Calculated properties

crystal & symmetry & theory & remark & result \\
\hline
LaP$_7$ & P2$_1$/c & r2SCAN+SOC & The undoped crystal's own electrons and holes change the coefficient by 10 μV/K or more up to 10¹⁹ per cm³ at 900 K, and the second set's often at heavier doping and lower temperature too. Those values hang on the gap, and on giving electrons and holes the same relaxation time. r2SCAN usually makes a gap too narrow. HSE06 gives these bands a gap of 1.43 eV & intrinsic conductivity normalised by the relaxation time τ at 600 K 0.00050 ×10¹⁸ per Ω m s; intrinsic conductivity normalised by the relaxation time τ at 900 K 0.023 ×10¹⁸ per Ω m s \\
yttrium platinum antimonide & F$\bar{4}$3m & r2SCAN+SOC & The undoped crystal's own electrons and holes change the coefficient by 10 μV/K or more up to 10¹⁸ per cm³ at 600 K and up to 10¹⁹ at 900 K, and the second set's often at heavier doping and lower temperature too. Those values hang on the gap, and on giving electrons and holes the same relaxation time. HSE06 gives these bands a gap of 0.58 eV & intrinsic conductivity normalised by the relaxation time τ at 300 K 0.0052 ×10¹⁸ per Ω m s; intrinsic conductivity normalised by the relaxation time τ at 600 K 0.15 ×10¹⁸ per Ω m s; intrinsic conductivity normalised by the relaxation time τ at 900 K 0.89 ×10¹⁸ per Ω m s \\
lead uranate & Pbcm & r2SCAN+SOC & - & undoped electrical conductivity over relaxation time along the a axis at 900 K 0.0027 ×10¹⁸ per Ω m s; intrinsic b-axis conductivity per unit relaxation time (σ$_b$/τ) at T = 900 K 0.0031 ×10¹⁸ per Ω m s; conductivity-to-relaxation-time ratio (undoped, c direction, 900 K) 0.0022 ×10¹⁸ per Ω m s \\
BaCaSi & P4/nmm & HSE06+SOC & - & undoped electrical conductivity over relaxation time along the a axis at 300 K 0.00052 ×10¹⁸ per Ω m s; undoped electrical conductivity over relaxation time along the a axis at 600 K 0.11 ×10¹⁸ per Ω m s; undoped electrical conductivity over relaxation time along the a axis at 900 K 0.84 ×10¹⁸ per Ω m s; conductivity-to-relaxation-time ratio (undoped, c direction, 300 K) 7.2e-05 ×10¹⁸ per Ω m s; conductivity-to-relaxation-time ratio (undoped, c direction, 600 K) 0.016 ×10¹⁸ per Ω m s; conductivity-to-relaxation-time ratio (undoped, c direction, 900 K) 0.12 ×10¹⁸ per Ω m s \\
1T-hafnium disulphide & - & r2SCAN+SOC & The undoped crystal's own electrons and holes change the coefficient by 10 μV/K or more up to 10¹⁸ per cm³ at 900 K, and the second set's often at heavier doping and lower temperature too. Those values hang on the gap, and on giving electrons and holes the same relaxation time. r2SCAN usually makes a gap too narrow. HSE06 gives these bands a gap of 1.84 eV & undoped electrical conductivity over relaxation time along the a axis at 600 K 4.2e-05 ×10¹⁸ per Ω m s; undoped electrical conductivity over relaxation time along the a axis at 900 K 0.0061 ×10¹⁸ per Ω m s; conductivity-to-relaxation-time ratio (undoped, c direction, 600 K) 4.8e-05 ×10¹⁸ per Ω m s; conductivity-to-relaxation-time ratio (undoped, c direction, 900 K) 0.0054 ×10¹⁸ per Ω m s \\
Ag$_3$S$_3$Y & R$\bar{3}$ & r2SCAN+SOC & - & intrinsic conductivity normalised by the relaxation time τ at 900 K 0.00019 ×10¹⁸ per Ω m s \\
TlCu3Se2 & C2/m & r2SCAN+SOC & The undoped crystal's own electrons and holes change the coefficient by 10 μV/K or more up to 10¹⁹ per cm³ at 300 K, up to 10²⁰ at 600 K and up to 10²⁰ at 900 K, and the second set's often at heavier doping and lower temperature too. Those values, of which some even have their sign reversed, hang on the gap, and on giving electrons and holes the same relaxation time. r2SCAN usually makes a gap too narrow. HSE06 gives these bands a gap of 0.62 eV & intrinsic conductivity normalised by the relaxation time τ at 300 K 0.13 ×10¹⁸ per Ω m s; intrinsic conductivity normalised by the relaxation time τ at 600 K 1.8 ×10¹⁸ per Ω m s; intrinsic conductivity normalised by the relaxation time τ at 900 K 5.3 ×10¹⁸ per Ω m s \\
Ag$_2$O$_2$Pd & Immm & HSE06+SOC & - & intrinsic conductivity normalised by the relaxation time τ at 600 K 0.00017 ×10¹⁸ per Ω m s; intrinsic conductivity normalised by the relaxation time τ at 900 K 0.011 ×10¹⁸ per Ω m s \\